Calculated properties

Q: What does DFT-PBEsol give for tetragonal ordered Hf$_{0.5}$Ti$_{0.5}$VCN (P4/mmm) (1/1 SL)?
A: The N(E) within ~0.4 eV of E$_{F}$ is 0.559 states/eV per atom.